Σ11 (332) coincidence site lattice (CSL) boundary in Cu
functional: LDA (SIESTA, unrelaxed, minimal basis)
specific resistance γ$_{R}$: 0.1074 fΩ m²

a Σ5(310) grain boundary in Mo
functional: LDA (SIESTA, on a learned potential's structure, single-ζ)
specific resistance γ$_{R}$: 0.6094 fΩ m²

a (10-14) grain boundary in Ru with S for its tight atom
functional: LDA (CP2K, unrelaxed, minimal basis)
specific resistance γ$_{R}$: 0.5369 fΩ m²

Σ13(134) iridium grain boundary
functional: r2SCAN (our DFT code, on a learned potential's structure)
specific resistance γ$_{R}$: 0.6293 fΩ m²

(110) twist grain boundary (Σ = 3) of Mo with C inserted interstitially in cavity 1
functional: LDA (SIESTA, on a learned potential's structure, basis: double-ζ polarised, transmission mesh ang: 180)
specific resistance γ$_{R}$: 1.237 fΩ m²

Σ9(114) grain boundary in Mo with O in hole 3 and O for its roomy atom and O for its tight atom
functional: r2SCAN (CP2K, on a learned potential's structure)
specific resistance γ$_{R}$: 1.538 fΩ m²

a (10-11) grain boundary in Ru with O for its tight atom
functional: r2SCAN (CP2K, on a learned potential's structure)
specific resistance γ$_{R}$: 0.5365 fΩ m²

Ru (10$\bar{1}$2) GB (2× supercell) with interstitial C (site 1) and a host vacancy (loose site)
functional: LDA (SIESTA, unrelaxed, basis: double-ζ polarised, mesh ang: 28, reach ang: 12, transmission mesh ang: 130)
specific resistance γ$_{R}$: 0.6301 fΩ m²

a (11-24) grain boundary in Ru, second form
functional: r2SCAN (CP2K, on a learned potential's structure)
specific resistance γ$_{R}$: 0.6714 fΩ m²

Cu Σ5(310) GB + O_i (site 1) + Cu vacancy (loose site)
functional: LDA (SIESTA, on a learned potential's structure, single-ζ)
specific resistance γ$_{R}$: 0.918 fΩ m²

Σ11(113) copper grain boundary containing an interstitial phosphorus impurity at site 1
functional: r2SCAN (CP2K, on a learned potential's structure)
specific resistance γ$_{R}$: 0.5529 fΩ m²

Σ17(410) grain boundary in Mo, second form, with C in hole 1 and S for its roomy atom and S for its tight atom
functional: LDA (SIESTA, on a learned potential's structure, single-ζ)
specific resistance γ$_{R}$: 1.172 fΩ m²